GaAl2N3 (P3m1), neutral vacant N site (next to 1 Al and 3 Ga), 24-atom supercell, elemental reference states / revPBE (remark: doubtful: it includes the strain energy of another functional's geometry) / ΔE_f: 3.4 eV
BaSr5GaBiO2 (P4/mmm) / PBE (remark: doubtful: the cell and its end members may not have kept one structure) / E_mix (ref. Ba6GaBiO2 and Sr6GaBiO2, both P4/mmm): 12.88 meV per atom
Ba2OI2 (Ibam), neutral vacant I site, 30-atom supercell, elemental reference states / LDA / ΔE_f: 4.0 eV
CdZnGe2O6 (R3) / PBE / bulk modulus K: 90 GPa